Simulation summary

[r2SCAN meta-GGA] Al atom replacing Ni at the coincident-lattice interface between orthorhombic Pnma NiSi(010) and TaN(0001) of WC structure type with Ta termination, 1.42 nm² of interface per solute atom, surface cell ratio 5:19, relative rotation 7.4°, residual TaN strain 3.5% / -3% (remark: not checked against measurements; an idealized interface, with no sites tried inside the TaN): E_seg,min (from a substitutional site in bulk NiSi, negative if bound) = -1.85 eV
[HSE06 ΔSCF on r²SCAN geometries] amorphous In-Ga mixed oxide with a molar In-to-Ga ratio of 1:2, Ga atom (with a share of the trapped electrons; neighbours O at 1.90, 1.90 and 1.91 Å; nearest metal Ga at 2.39 Å; 2.25 Å from the defect) at an O vacancy holding one H (charge -1; as H on metal; the missing O was bonded to 3 Ga; nearest metals Ga at 1.9 Å, Ga at 2.2 Å, Ga at 2.5 Å, Ga at 2.5 Å and Ga at 2.9 Å) (remark: not checked against measurements; a learned potential made the glass; metals trap two of the electrons, and in HSE06 such forms are almost never as stable as charge +1; includes a lasting rearrangement of the glass; without the cell's charged background, about 0.2 eV higher per unit of positive charge): Ga 2p core-level shift (CLS) from the mean Ga binding energy in the pristine film = -0.68 eV